Computed values

Compound, Symmetry, Method, Plasma frequency ωp [eV], √⟨v_F²⟩ [×10⁵ m/s], ρλ [×10⁻¹⁶ Ω m²], Minimum plasma energy ħω_p [eV], "ωp,max [eV]", ρλ product along the best axis [×10⁻¹⁶ Ω m²]
Ba2Pt12Ga7, P-6, DFT (r2SCAN), 2.55, 3.32, 26.9, 2.40, 2.82, 22.9
Al₅Rh₄V, P4/mmm, DFT (r2SCAN), 3.17, 4.06, 22.0, 2.07, 3.60, 16.5
Ba8PtN2, C2/m, r2SCAN+rVV10, 1.23, 2.55, 91.7, 0.94, 1.57, 61.3
AuLa₃Rh₈, R-3m, DFT (r2SCAN), 3.35, 3.39, 15.8, 2.16, 3.80, 12.5